Simulation summary

[DD-r2SCANH with spin-orbit coupling] monoclinic ordered Hg0.8Cd0.2O (#5): theoretical band gap = 2.83 eV
[r2SCAN+U] trigonal dinickel diphosphate (#162): largest atomic moment = 1.73 μB, magnetisation = 0.00 T, lead of parallel spins over the best other order = -8 meV per magnetic atom
[r2SCAN] orthorhombic Mo3S4 (#55): formation energy = -0.63 eV/atom
[PBEsol] orthorhombic rubidium tantalate (#38): density = 7.98 g/cm³
[r2SCAN+rVV10] triclinic CrF8Ru (#2): largest atomic moment = 1.65 μB, magnetisation = 0.00 T, lead of parallel spins over the best other order = -16 meV per magnetic atom
[r2SCAN] cubic Au6PdTb (#225): volume = 18.4 Å³/atom
[r2SCAN] tetragonal Al4CaCuZn2 (#123): density = 4.01 g/cm³, cohesive energy = 3.20 eV/atom, states at Fermi level = 0.27 per eV per atom
[r2SCAN+U+rVV10] CrVI2Cl2 (C2/c): largest atomic moment = 3.48 μB, magnetisation = 0.00 T, lead of parallel spins over the best other order = -3 meV per magnetic atom
[PBE] hexagonal Mg2NiSi (#194): formation energy = -0.29 eV/atom
[r2SCANh] trigonal HfO6TeZn (#149): net magnetic moment = 0.00 μB/atom
[r2SCAN] tetragonal Sb2SiTiV4 (#140): volume = 15.9 Å³/atom
[r2SCAN] monoclinic AgBiO2 (#11): density = 7.96 g/cm³, energy above competing phases = 66 meV/atom, cohesive energy = 3.51 eV/atom